Calculated properties

When Zn3BeSe4 in P-43m is calculated with HSE06+D3, the E_form is -0.84 eV per atom.

When orthorhombic SnSe in Pnma is calculated with r²SCAN+rVV10, the E_form is -0.48 eV per atom. In the lab, it shows a formation enthalpy of -21.7 kcal/mol (298 K, hot-zone calorimetry).

We ran r²SCAN+rVV10 on Bi4HgSe7 in P-3m1 and found that its E_form is -0.39 eV per atom.

When Ba4PtTi3O12 in P3m1 is calculated with r²SCAN, the E_form is -2.99 eV per atom.

We ran r²SCAN+rVV10 on Sr2Cu2CoO2Se2 in I4/mmm and found that its E_form is -1.55 eV per atom.

We ran HSE06 on Y2O2Se in P-3m1 and found that its E_form is -3.29 eV per atom.

We ran HSE06+D3 on Cu2MgGeTe4 in I-42m and found that its E_form is -0.32 eV per atom.

When Bi2MgSnO6 in R3 is calculated with r²SCAN, the E_form is -1.78 eV per atom.

When V5Se8 in C2/m is calculated with r²SCAN, the E_form is -0.98 eV per atom.

When Li3LuCl6 in C2 is calculated with r²SCAN, the E_form is -2.27 eV per atom.

We ran HSE06 on Ba15Zr4Ti12GeO48 in Cm and found that its E_form is -3.21 eV per atom.

We ran r²SCAN on Hf36Al18BN18 in P-6m2 (nonmagnetic calculation) and found that its E_form is -1.13 eV per atom.